First-principles data

Task: estimate the GGA-PBEsol result for trigonal niobium molybdenum chromium nitride (NbMo<sub>2</sub>CrN<sub>4</sub>) [P3m1] (P3m1 order with 4% unlike pairs).
Answer: N(E) within ~0.4 eV of E<sub>F</sub> 0.537 states/eV per atom and total energy with respect to the P3m1 configuration with 9% unlike-atom pairs -2.600 meV/atom

Task: estimate the r²SCAN result for VCo2Ga [Pm-3m].
Answer: N(E) within ~0.4 eV of E<sub>F</sub> 0.540 states/eV per atom, spin polarisation near the Fermi level 78.49 % and highest spin moment of any atom 1.049 μB

Task: estimate the HSE result for trigonal PbSi<sub>5</sub>Ge<sub>6</sub> [P3m1].
Answer: N(E) within ~0.4 eV of E<sub>F</sub> 0.111 states/eV per atom

Task: estimate the r²SCAN result for Mg2Ge [Pnma] (+1.6% biaxial strain in the (001) plane).
Answer: N(E) within ~0.4 eV of E<sub>F</sub> 0.152 states/eV per atom, strain energy E<sub>s</sub> 3.773 meV/atom and ⟨σ<sub>∥</sub>⟩ (tension positive) 1.889 GPa

Task: estimate the rev-vdW-DF2 result for monoclinic niobium tungsten selenide (NbWSe<sub>5</sub>) [P2<sub>1</sub>/m] (+2.4% biaxial strain in the (100) plane, other dimensions held).
Answer: N(E) within ~0.4 eV of E<sub>F</sub> 0.233 states/eV per atom, strain energy E<sub>s</sub> 11.64 meV/atom and ⟨σ<sub>∥</sub>⟩ (tension positive) 3.469 GPa

Task: estimate the r²SCAN result for Ru5RhAl6 [Cmmm].
Answer: N(E) within ~0.4 eV of E<sub>F</sub> 0.637 states/eV per atom

Q: What does GGA-PBEsol give for Zr3In2S6 [C2/m] (-0.75% biaxial strain in the (010) plane)?
A: The N(E) within ~0.4 eV of E<sub>F</sub> is 0.348 states/eV per atom, the strain energy E<sub>s</sub> is 0.873 meV/atom and the ⟨σ<sub>∥</sub>⟩ (tension positive) is -0.762 GPa.

Task: estimate the HSE result for Cu4SiGeTe6 [Cm] (-0.8% biaxial strain in the (100) plane).
Answer: N(E) within ~0.4 eV of E<sub>F</sub> 0.088 states/eV per atom, strain energy E<sub>s</sub> 1.181 meV/atom and ⟨σ<sub>∥</sub>⟩ (tension positive) -0.895 GPa

Q: What does r²SCAN give for YFe2Al2 [I4/mmm] (no spin)?
A: The N(E) within ~0.4 eV of E<sub>F</sub> is 1.089 states/eV per atom and the energy relative to the ferromagnetically initialized state is 318.4 meV per Fe atom.

Q: What does revTPSS give for orthorhombic calcium cadmium copper oxide (CaCdCu<sub>4</sub>O<sub>6</sub>) [Pmm2] (+1% biaxial strain in the (001) plane, other dimensions held)?
A: The N(E) within ~0.4 eV of E<sub>F</sub> is 0.296 states/eV per atom.

Q: What does HISS give for tetragonal iron boride (Fe<sub>3</sub>B) [I-42m] (-3.6% biaxial strain in the (100) plane, other dimensions held)?
A: The N(E) within ~0.4 eV of E<sub>F</sub> is 0.251 states/eV per atom, the spin polarisation near the Fermi level is -22.72 % and the highest spin moment of any atom is 2.867 μB.

Q: What does r²SCAN give for cubic Ti<sub>2</sub>MgO<sub>4</sub> (-2.4% biaxial strain in the (111) plane)?
A: The N(E) within ~0.4 eV of E<sub>F</sub> is 0.577 states/eV per atom, the strain energy E<sub>s</sub> is 11.18 meV/atom and the ⟨σ<sub>∥</sub>⟩ (tension positive) is -6.754 GPa.

Q: What does GGA-PBEsol give for SnPtS2Te2 [Imm2] (-2% uniaxial strain along [010])?
A: The N(E) within ~0.4 eV of E<sub>F</sub> is 0.276 states/eV per atom, the strain energy E<sub>s</sub> is 1.373 meV/atom and the stress along the uniaxial loading direction (positive for tension) is -0.856 GPa.

Q: What does GGA-PBEsol give for triclinic copper molybdenum selenide (CuMoSe<sub>4</sub>) [P-1] (remark: doubtful)?
A: The N(E) within ~0.4 eV of E<sub>F</sub> is 0.533 states/eV per atom.

Task: estimate the DFT-LDA result for Ni5Cu3In4 [P3m1] (at 8 GPa).
Answer: N(E) within ~0.4 eV of E<sub>F</sub> 0.531 states/eV per atom

Task: estimate the MVS result for Ag3Au5Al6 [Amm2] (at 10 GPa) (remark: doubtful).
Answer: N(E) within ~0.4 eV of E<sub>F</sub> 0.170 states/eV per atom

Q: What does GGA-PBEsol give for monoclinic NiRhSi<sub>3</sub>Ge [P2/m] (remark: doubtful: the average over energy may be far from the value at the Fermi level itself, and can even change the other way)?
A: The N(E) within ~0.4 eV of E<sub>F</sub> is 0.268 states/eV per atom.

Task: estimate the r²SCAN result for Ba3Nb2SnO9 [P-3m1] (+1% biaxial strain in the (10-10) plane).
Answer: N(E) within ~0.4 eV of E<sub>F</sub> 0.295 states/eV per atom, strain energy E<sub>s</sub> 2.448 meV/atom and ⟨σ<sub>∥</sub>⟩ (tension positive) 3.058 GPa

Task: estimate the DFT-LDA result for Nb2V2Pt [Cm].
Answer: N(E) within ~0.4 eV of E<sub>F</sub> 1.171 states/eV per atom

Q: What does rMGGAC give for hexagonal intermetallic Nb<sub>2</sub>CrFe<sub>3</sub> [P6<sub>3</sub>/mmc] (+2.4% uniaxial strain along [0001]) (remark: doubtful)?
A: The N(E) within ~0.4 eV of E<sub>F</sub> is 0.879 states/eV per atom, the spin polarisation near the Fermi level is 1.60 % and the highest spin moment of any atom is 2.427 μB.

Q: What does r²SCAN+rVV10 give for trigonal intermetallic Co<sub>6</sub>NiTa<sub>2</sub>V<sub>2</sub> [P3m1]?
A: The N(E) within ~0.4 eV of E<sub>F</sub> is 0.855 states/eV per atom.

Task: estimate the optB88-vdW result for C4N5S3 [P-1] (at 4.5 GPa).
Answer: N(E) within ~0.4 eV of E<sub>F</sub> 0.149 states/eV per atom

Q: What does GGA-PBEsol give for Ag3BiSe4 [Pc]?
A: The N(E) within ~0.4 eV of E<sub>F</sub> is 0.577 states/eV per atom and the energy relative to the I-42m ordering is 23.32 meV/atom.

Q: What does GGA-PBEsol give for orthorhombic ruthenium germanide (Ru<sub>7</sub>Ge<sub>4</sub>) [Imm2]?
A: The N(E) within ~0.4 eV of E<sub>F</sub> is 0.871 states/eV per atom.